First-principles data

[DFT-r2SCAN] Zn3S2Se (R3m), +4.5% biaxial strain in the (0001) plane: energy relative to the unstrained cell = 35.42 meV/atom, mean in-plane stress, positive in tension = 5.791 GPa
[SevenNet-0 (machine-learned potential)] ordered Ta₀.₇₅Nb₀.₂₅CoGe (P4̄3m, cubic): energy of formation = -0.4 eV/atom